- δ-gallium(II) selenide (P63mc), atomically thin sheet, 2 layers: PBE+D4 electron effective mass 0.14 m_e
- cadmium mercury zinc sulfide CdHgZn3S5 (R3m), (11-20) surface plane, 7.8 Å film: DFT-PBEsol computed smallest direct gap 1.791 eV
- Ga2AlPAs2 (Pm): GFN1-xTB (tight binding) volume 23 Å³/atom
- barium platinum hydride Ba2PtH6 (Cmce), (110) surface plane, 5.4 Å film: DFT-PBEsol surface energy 0.5 J/m2
- MgGeO2 (Pnma), (001) surface, 5.0 Å film: DFT (LDA) ionization potential 6.2 eV
- wurtzite beryllium telluride, neutral vacant Be site, 48-atom cell: DFT-PBEsol (remark: doubtful) net spin moment of the cell 0.498 μB, largest spin moment on one atom 0.030 μB
- Ga4Al4P5As3 (Cm), neutral H interstitial, 32-atom cell, from the pure elements: DFT-r2SCAN (remark: doubtful) formation energy 2.2 eV
- α-quartz GeO2 (P3121), (0001) surface, 7.7 Å film: r2SCAN+rVV10 (remark: doubtful: it includes the strain energy of another functional's geometry) surface energy 1.0 J/m2
- (11-20) ordered Sc0.5In0.5N surface (R-3m), 11.5 Å film: r2SCAN+D3(BJ) surface energy 2.6 J/m2
- Al3AsSb2 (Imm2), neutral vacant Al site (next to 2 As and 2 Sb), 30-atom cell, from the pure elements: DFT (LDA) formation energy 3.1 eV
- lithium silver chloride LiAgCl2 (R3m): DFT (LDA) computed smallest direct gap 2.075 eV
- GaB2Al3N6 (P31m), neutral vacant B site, 36-atom cell: DFT-PBEsol largest spin moment on one atom 0.438 μB
- ordered Ge0.5Sn0.5O2 (C2): DFT-PBEsol mean distance from Sn to its 4 nearest neighbours 1.955 Å
- byströmite (magnesium antimonate), neutral O self-interstitial, 36-atom cell, from the pure elements: MACE-MPA-0+D3(BJ) (machine-learned potential) formation energy 2.2 eV
- Mg9Te8S (Cm), close pair: PET-MAD-S 1.6 (machine-learned potential) interaction energy of the pair (negative for attraction) -0.011 eV
- Ru-Fe-Co-Ni compound Ru2Fe4Co5Ni (I4/mmm): PET-OMat-S (machine-learned potential) elastic Debye temperature 390.5 K